{"formula": "W6Ti", "sg": "R-3m, No. 166", "case": "neutral V_W defect (next to 3 Ti and 11 W), 28-atom cell, Ti-rich growth conditions", "xc": "vdW-DF3-opt2", "remark": "doubtful: it includes the strain energy of another functional's geometry", "defect formation enthalpy ΔHf [eV]": 4.6}
{"formula": "Al3AuCa3Ge2", "sg": "P31m, No. 157", "xc": "r2SCAN+SOC", "density of states within about 0.4 eV of the Fermi energy [states/eV per atom]": 0.174}